Mg6ZrO8 (Fm-3m), Cl on O's site, site 24e at 0.24 0 0; HSE06 hybrid DFT (remark: further charges may be stable; The perfect crystal gains by a distortion that a defect or a carrier set off in another calculation, so it is probably unstable at 0 K, and these numbers are for the undistorted form); (+1/0) defect level above the top of the valence band 5.52 eV; (+1/0) defect level below the bottom of the conduction band 0.70 eV
Sr3GeO5 (P4/ncc), Al on Ge's site; r2SCAN with HSE06 band edges (remark: further charges may be stable); free-to-bound emission linewidth at room temperature (electron capture in charge state 0) 0.60 eV
C18H6F6N2O4 (P2_1/c), F-site vacancy, 4e site (0.33, 0.02, 0.72), in equilibrium with the decomposition products of the host; r2SCAN+rVV10 with HSE06 band edges (remark: further charges may be stable); formation energy at the VBM for charge state 0 1.44 eV
Co3FeS4 (P-43m), (100) surface, ending in half a plane of Co over 2 S; r2SCAN meta-GGA; Co magnetic moment (topmost sites, within atomic spheres) 2.02 μ_B; Fe magnetic moment (topmost sites, within atomic spheres) 2.94 μ_B
alpha-quartz silica, Si-site Zr paired with Si-site Al; PBE0 (remark: the host may rearrange around Al_Si–Zr_Si(+1)); pairing energy (energy released on pairing) for Al_Si^+1 + Zr_Si^0 -> (Al_Si–Zr_Si)^+1 0.17 eV
LaHPo (P-6m2); r2SCAN with HSE06 band edges; p-type pinning level above the valence band edge 1.39 eV; n-type pinning energy below the conduction band minimum -0.46 eV
molybdenite (molybdenum disulfide) (P6_3/mmc), molybdenum divacancy; HSE06 hybrid DFT (remark: v_Mo–v_Mo(-1) can rearrange into a lower defect; v_Mo–v_Mo can rearrange into a lower defect; the host may rearrange around v_Mo–v_Mo(-1)); net magnetic moment of the defect with charge -1 1 μ_B
zirconium silicate (I4_1/amd), O-site F paired with Si-site Al; PBE0; pairing energy (energy released on pairing) for Al_Si^0 + F_O^+1 -> (Al_Si–F_O)^+1 0.63 eV; pairing energy (energy released on pairing) for Al_Si^-1 + F_O^+1 -> (Al_Si–F_O)^0 1.04 eV; pairing energy (energy released on pairing) for Al_Si^-1 + F_O^0 -> (Al_Si–F_O)^-1 0.71 eV
(100) WFe2Sr3O9 surface (C2/m), terminated by O over O, from the bulk band edges; r2SCAN+U; electron affinity χ 3.80 eV
α-alumina (R-3c), H at an interstitial site paired with H at an interstitial site; HSE06 hybrid DFT (remark: a lower state of H_i–H_i(+3) may be missing); pairing energy (energy released on pairing) for Fermi energy at the valence band edge 0.51 eV
SrNb8O14 (Pbam), (100) surface, ending in 3 O (out of 4 O) over O (out of 4 O), 4 Nb, SrO6, 4 Nb, 4 O and 4 O, from the bulk band edges; HSE06 hybrid DFT; electron affinity χ 5.32 eV
Ca6K2Si4O15 (P2/c), O-site vacancy, Wyckoff position 4g (0.29, 0.49, 0.99); r2SCAN with HSE06 band edges (remark: further charges may be stable); zero-phonon line (ZPL) for hole capture at q = 0 3.41 eV; Franck–Condon shift for hole capture at charge 0 1.34 eV; mean phonon energy Eph for capture of a hole by the 0 charge state 69 meV; lower bound to the Huang-Rhys S factor for hole capture at a centre in charge state 0 19.4; classical nonradiative hole-trapping barrier (defect charge 0 before capture) 0.80 eV; photoluminescence peak energy for radiative recombination of a valence-band hole with the defect in charge state 0 2.07 eV
Al4TiO8 (C2/m), Ti on Al's site, site 4i at 0.24 0 0.63; r2SCAN with HSE06 band edges (remark: further charges may be stable; Its formation energy is below zero at every Fermi level, so either the crystal takes up this defect in bulk, or a competing phase that would limit it isn't listed); (+1/0) defect level above the top of the valence band 3.25 eV; (+1/0) defect level below the bottom of the conduction band 0.92 eV
Ba2NH (R-3m), (10-11) surface, ending in half a plane of H over Ba, from the bulk band edges; HSE06 hybrid DFT; E_vac − E_VBM 2.40 eV
(100) B2 IrSc surface, terminated by a half layer of Ir over Sc; r2SCAN meta-GGA; surface energy per unit area 2.29 J m⁻²
(10-1) Na2K4Si6O15 surface (C2/c), terminated by K over K, Na, O, O, O and Si, from the bulk band edges; HSE06 hybrid DFT; electron affinity χ -1.54 eV
SrMgZnGe2 (I-4m2), (101) surface, ending in Sr over Zn; r2SCAN meta-GGA; work function Φ 2.36 eV
LaTaGe3 (P63/mmc), (10-11) surface, ending in 2 Ge over Ta; r2SCAN meta-GGA; work function Φ 4.77 eV
Be2SeS (I-42d), N on S's site; r2SCAN with HSE06 band edges (remark: further charges may be stable); number of unpaired electrons in the 0 charge state 1; number of unpaired electrons in the -1 charge state 0.00
C54 TiSi2 (Fddd), Si migration by the vacancy mechanism, path: the easiest that leads in all three directions; r2SCAN on a learned potential's paths; 3D migration barrier 0.74 eV
VCa2O4Cl (Pbcm), vanadium-site vacancy, in the growth regime where the defect forms most readily; r2SCAN with HSE06 band edges (remark: further charges may be stable); formation energy at the VBM for charge state -4 18.88 eV; formation energy at the VBM for charge state -5 23.62 eV
Cr3Si-type triniobium aluminide, Ba as a dilute alloying solute; r2SCAN meta-GGA (remark: it replaces Al; with a chemical potential of -1.05 eV for the replaced atom); enthalpy of dissolution of the solute from its elemental form 3.19 eV
ScAgSrSe3 (Pnma), Se-site vacancy, 4c site (0.12, 0.25, 0.87), most favorable growth conditions for this defect; r2SCAN with HSE06 band edges (remark: further charges may be stable); formation energy for EF in the middle of the band gap 1.67 eV
monoclinic ZrO2 (P21/c), vacancy of Zr next to interstitial H; HSE06 hybrid DFT (remark: the host may rearrange around v_Zr–H_i(-5); v_Zr–H_i(-5) may not be converged; at or just beyond a band edge in HSE06); (-3/-5) defect level above the top of the valence band 5.23 eV; (-3/-5) defect level below the bottom of the conduction band -0.02 eV
(111) Heusler SnFeRu2 surface, terminated by a half layer of Fe over Ru; r2SCAN meta-GGA; surface energy per unit area 2.48 J m⁻²
AlScTeO6 (P-31c), Al-on-Te antisite; r2SCAN with HSE06 band edges (remark: further charges may be stable); (-2/-3) defect level above the top of the valence band 2.45 eV; (-2/-3) defect level below the bottom of the conduction band 2.84 eV
m-hafnium oxide, Hf-site Y paired with O-site S; r2SCAN meta-GGA (remark: S_O–Y_Hf(+7) may not be converged; a level of S_O–Y_Hf may be missing); metastable (+7/+6) defect level above the top of the valence band 0.33 eV
3C-silicon carbide, Si-site vacancy paired with Si-site Al; HSE06 hybrid DFT (remark: Al_Si–v_Si(-1) can rearrange into a lower defect; Al_Si–v_Si can rearrange into a lower defect; another spin is within 0.1 eV); net magnetic moment of the defect with charge -1 0 μ_B
SrBa2O3 (Immm), Sr-site vacancy, in the growth regime where the defect forms most readily; r2SCAN with HSE06 band edges (remark: further charges may be stable); formation energy at the VBM for charge state -1 3.15 eV; formation energy at the VBM for charge state -2 4.03 eV
(10-1) BiKP2S6 surface (P2_1), terminated by S over 2 S, from the bulk band edges; HSE06 hybrid DFT; electron affinity χ 3.46 eV
gallium nitride, F at an interstitial site paired with Ga-site B; HSE06 hybrid DFT (remark: B_Ga–F_i can rearrange into a lower defect; F_i can rearrange into a lower defect); pairing energy (energy released on pairing) for B_Ga^0 + F_i^0 -> (B_Ga–F_i)^0 1.27 eV; pairing energy (energy released on pairing) for B_Ga^0 + F_i^-1 -> (B_Ga–F_i)^-1 0.12 eV
(100) MnCoYBaO5 surface (Pm), terminated by CoMnO3 over BaYO2; r2SCAN meta-GGA; work function Φ 4.84 eV